Simulation summary

- Al3Zn4La2Si (C222, No. 21), Au substitutional on Zn (site 2 of 3), sublattice concentration 1/12: r²SCAN unit-cell edge length a 6.110 Å, length of lattice vector b 6.113 Å, lattice constant c 10.53 Å, average nearest-neighbor distance at the 4-coordinate dopant site 2.549 Å, lattice volume change on a per-atom basis 0.427 %